With HSE06-D3(BJ)//r2SCAN+rVV10, we obtain for the reaction NiCl2* + pyridine(g) → NiCl2(py)* (py = pyridine) at a top Ni atom (originally bonded to 5 O) on NiO (100) surface, no adsorbates (1.38 nm^2 surface supercell) (remark: not checked against measurements) a ligand-uptake reaction energy of -1.40 eV.
Calculations on the reaction Zr(acac)2* + F* + Sn(acac)2(g) → Zr(acac)3* + SnF(acac)(g) at a top Zr atom (originally bonded to 6 F) on amorphous-state ZrF$_{4}$ (1.39 nm^2 surface supercell) with RPBE//r2SCAN+rVV10 (remark: not checked against measurements; a state may be metastable; crowded by its periodic images; one site of one small amorphous model) yield a ligand-uptake reaction energy of 1.35 eV.
Calculations on the reaction Ga* + F* + HBr(g) → GaBr* + HF(g) at a top Ga atom (originally bonded to 6 F) on GaF$_{3}$ (01$\bar{1}$2) facet at its site of sixfold coordination (2.01 nm^2 surface supercell) with HSE06-D3(BJ)//r2SCAN+rVV10 (remark: not checked against measurements) yield a ligand-uptake reaction energy of -0.45 eV.
With rev-vdW-DF2//r2SCAN+rVV10, we obtain for the reaction Ni(CO)* + CO(g) → Ni(CO)2* at the added Ni atom (originally bonded to 3 Ni) on Ni(111) with an adatom (1.30 nm^2 surface supercell) (remark: not checked against measurements) a ligand-uptake reaction energy of -2.14 eV.
Calculations on the reaction Sc(tfac)2* + F* + Htfac(g) → Sc(tfac)3* + HF(g) (tfac = trifluoroacetylacetonate) at a top Sc atom (originally bonded to 5 F) on ScF$_{3}$(100) at its fivefold site (1.62 nm^2 surface supercell) with ωB97M-V//r2SCAN+rVV10 (remark: not checked against measurements; a state may be metastable; crowded by its periodic images; includes a rearrangement of the surface) yield a ligand-uptake reaction energy of 1.35 eV.
With rev-vdW-DF2//r2SCAN+rVV10, we obtain for the reaction Ti(SCH3)2* + CH3SH(g) → Ti(SCH3)3* + H* (on O) at a top Ti atom (originally bonded to 5 O) on bare rutile TiO2(110) (1.15 nm² cell) (remark: not checked against measurements; a state may be metastable; sensitive to the slab's thickness) a ligand-uptake reaction energy of -0.34 eV.
Calculations on the reaction AlBr2* + F* + SiBr4(g) → AlBr3* + SiFBr3(g) at a top Al atom (originally bonded to 5 F) on α-AlF3(11-20) (1.39 nm² cell) with RPBE//r2SCAN+rVV10 (remark: not checked against measurements; a state may be metastable) yield a ligand-uptake reaction energy of 0.31 eV.
Calculations on the reaction Hf* + F* + H(Me2amd)(g) → Hf(Me2amd)* + HF(g) (Me2amd = N,N'-dimethylacetamidinate) at a top Hf atom (originally bonded to 6 F; already out on the surface, 6.3 Å from its lattice site) on fluorinated monoclinic HfO2(-111), with 18.3 F per nm² (in a rebuilt form of the surface, 1.31 nm² cell) with r2SCAN+rVV10 (remark: not checked against measurements; the surface has many rebuilt forms, and lower ones may exist; the surface is metastable, as it has a lower form) yield a ligand-uptake reaction energy of -0.04 eV.
Calculations on the reaction Sr* + PEt3(g) → Sr(PEt3)* at a top Sr atom (originally bonded to 7 F) on (111) SrF$_{2}$ (1.29 nm^2 surface supercell) with r2SCAN+rVV10 (remark: not checked against measurements) yield a ligand-uptake reaction energy of -0.76 eV.
With rev-vdW-DF2//r2SCAN+rVV10, we obtain for the reaction YCl3(NH3)* + NH3(g) → YCl3(NH3)2* at a top Y atom (originally bonded to 5 O) on bare bixbyite Y2O3(111) (1.94 nm² cell) (remark: not checked against measurements; a state may be metastable) a ligand-uptake reaction energy of -0.38 eV.
Calculations on the reaction Cu* + Cl* + HBr(g) → CuBr* + HCl(g) at a top Cu atom (originally bonded to 3 Cl) on (110) CuCl (1.60 nm^2 surface supercell) with rev-vdW-DF2//r2SCAN+rVV10 (remark: not checked against measurements; the whole slab distorted, so it may not be the real surface) yield a ligand-uptake reaction energy of -0.24 eV.
Calculations on the reaction Sn* + NMe3(g) → Sn(NMe3)* at a top Sn atom (originally bonded to 5 O and 1 F) on fluorinated rutile SnO$_{2}$(110) (9.3 F/nm²) (1.29 nm^2 surface supercell) with HSE06-D3(BJ)//r2SCAN+rVV10 (remark: not checked against measurements; a state may be metastable; sensitive to the slab's thickness) yield a ligand-uptake reaction energy of -0.33 eV.
With ωB97M-V//r2SCAN+rVV10, we obtain for the reaction La* + F* + Htfac(g) → La(tfac)* + HF(g) (tfac = trifluoroacetylacetonate) at a top La atom (originally bonded to 9 F) on (0001) LaF$_{3}$ (1.33 nm^2 surface supercell) (remark: not checked against measurements) a ligand-uptake reaction energy of -0.33 eV.
Calculations on the reaction Ga(OiPr)2* + iPrOH(g) → Ga(OiPr)3* + H* (on O) at a top Ga atom (originally bonded to 3 O) on bare β-Ga2O3(010) (1.37 nm² cell) with ωB97M-V//r2SCAN+rVV10 (remark: not checked against measurements; a state may be metastable; the surface is metastable, as it has a lower form) yield a ligand-uptake reaction energy of -1.26 eV.
Calculations on the reaction Zr(NMe2)* + F* + HNMe2(g) → Zr(NMe2)2* + HF(g) at a top Zr atom (originally bonded to 6 F) on β-ZrF$_{4}$($\bar{1}$11) surface (1.80 nm^2 surface supercell) with ωB97M-V//r2SCAN+rVV10 (remark: not checked against measurements; a state may be metastable) yield a ligand-uptake reaction energy of 1.23 eV.
Calculations on the reaction Ga(CF3COO)* + Cl* + CF3COOH(g) → Ga(CF3COO)2* + HCl(g) at a top Ga atom (originally bonded to 3 N and 2 Cl) on GaN(0001), with three Cl for every four top Ga atoms (1.05 nm² cell) with RPBE//r2SCAN+rVV10 (remark: not checked against measurements; a state may be metastable; the polar slab has an unscreened field) yield a ligand-uptake reaction energy of 2.85 eV.
With ωB97M-V//r2SCAN+rVV10, we obtain for the reaction Hf(C2H5)3* + F* + C2H6(g) → Hf(C2H5)4* + HF(g) at a top Hf atom (originally bonded to 6 F) on amorphous HfF4 (1.39 nm² cell) (remark: not checked against measurements; one site of one small amorphous model) a ligand-uptake reaction energy of 4.02 eV.
With r2SCAN+rVV10, we obtain for the reaction CoCl2* + NH3(g) → CoCl2(NH3)* at a top Co atom (originally bonded to 5 O) on CoO (100) surface, no adsorbates (1.42 nm^2 surface supercell) (remark: not checked against measurements) a ligand-uptake reaction energy of -0.86 eV.
With ωB97M-V//r2SCAN+rVV10, we obtain for the reaction Al* + F* + HNMe2(g) → Al(NMe2)* + HF(g) at a top Al atom (originally bonded to 3 F and 3 O) on (0001) surface of fluorinated α-Al$_{2}$O$_{3}$, 10.2 F atoms/nm² (surface: rebuilt, cell area: 1.37 nm²) (remark: not checked against measurements; the surface has many rebuilt forms, and lower ones may exist) a ligand-uptake reaction energy of -0.08 eV.
With ωB97M-V//r2SCAN+rVV10, we obtain for the reaction Pb(CH3)* + F* + Al(CH3)3(g) → Pb(CH3)2* + AlF(CH3)2(g) at a top Pb atom (originally bonded to 7 F) on β-PbF$_{2}$(111) surface (1.35 nm^2 surface supercell) (remark: not checked against measurements; may include a rearrangement of the surface) a ligand-uptake reaction energy of 0.49 eV.
Calculations on the reaction W(CO)* + CO(g) → W(CO)2* at the added W atom (originally bonded to 4 W) on W(110) with an adatom (1.77 nm² cell) with rev-vdW-DF2//r2SCAN+rVV10 (remark: not checked against measurements; a state may be metastable) yield a ligand-uptake reaction energy of -2.48 eV.
With HSE06-D3(BJ)//r2SCAN+rVV10, we obtain for the reaction Hf* + dmpe(g) → Hf(dmpe)* (dmpe = 1,2-bis(dimethylphosphino)ethane) at a top Hf atom (originally bonded to 4 O and 3 Cl) on Cl-terminated ($\bar{1}$11) surface of monoclinic HfO$_{2}$ with 9.2 Cl atoms per nm² (1.31 nm^2 surface supercell) (remark: not checked against measurements; includes the strain of a crowded layer; may include a rearrangement of the surface) a ligand-uptake reaction energy of -2.30 eV.
Calculations on the reaction Ag* + Cl* + H(Me2amd)(g) → Ag(Me2amd)* + HCl(g) (Me2amd = N,N'-dimethylacetamidinate) at a top Ag atom (originally bonded to 4 Cl) on (100) AgCl (1.81 nm^2 surface supercell) with ωB97M-V//r2SCAN+rVV10 (remark: not checked against measurements; the whole slab distorted, so it may not be the real surface) yield a ligand-uptake reaction energy of 1.01 eV.
With HSE06-D3(BJ)//r2SCAN+rVV10, we obtain for the reaction La(OH)* + Cl* + H2O(g) → La(OH)2* + HCl(g) at a top La atom (originally bonded to 8 Cl) on (10$\bar{1}$0) LaCl$_{3}$ (1.96 nm^2 surface supercell) (remark: not checked against measurements) a ligand-uptake reaction energy of 0.43 eV.
Calculations on the reaction Ca* + F* + SiH4(g) → CaH* + SiH3F(g) at a top Ca atom (originally bonded to 7 F) on (111) CaF$_{2}$ (1.52 nm^2 surface supercell) with ωB97M-V//r2SCAN+rVV10 (remark: not checked against measurements) yield a ligand-uptake reaction energy of 1.31 eV.
Calculations on the reaction Co* + Cl* + HNMe2(g) → Co(NMe2)* + HCl(g) at the added Co atom (originally bonded to 4 Cl) on CoCl2(10-14) with one added CoCl2 unit (1.49 nm² cell) with r2SCAN+rVV10 (remark: not checked against measurements) yield a ligand-uptake reaction energy of 0.19 eV.
Calculations on the reaction Hf(PMe3)* + PMe3(g) → Hf(PMe3)2* at a top Hf atom (originally bonded to 6 F) on amorphous-state HfOF$_{2}$ (1.39 nm^2 surface supercell) with rev-vdW-DF2//r2SCAN+rVV10 (remark: not checked against measurements; a state may be metastable; one site of one small amorphous model) yield a ligand-uptake reaction energy of -0.86 eV.
With rev-vdW-DF2//r2SCAN+rVV10, we obtain for the reaction Sn(tfac)* + F* + Htfac(g) → Sn(tfac)2* + HF(g) (tfac = trifluoroacetylacetonate) at a top Sn atom (originally bonded to 6 F) on SnF4(001) (1.65 nm² cell) (remark: not checked against measurements) a ligand-uptake reaction energy of -0.13 eV.
Calculations on the reaction MgCl2(N2H4)* + N2H4(g) → MgCl2(N2H4)2* at a top Mg atom (originally bonded to 5 O) on MgO (100) surface, no adsorbates (1.41 nm^2 surface supercell) with HSE06-D3(BJ)//r2SCAN+rVV10 (remark: not checked against measurements; a state may be metastable) yield a ligand-uptake reaction energy of -1.17 eV.